DFT results

Task: estimate the MACE-MPA-0 (machine-learned potential) result for CuScTe$_2$ (R3m).
Answer: E$_f$ -0.6 eV per atom